Computed values

r2SCAN+rVV10 predicts that BaSc4Ru2Ge (space group Cmcm) has a magnetization M of 0.00 Bohr magnetons per atom.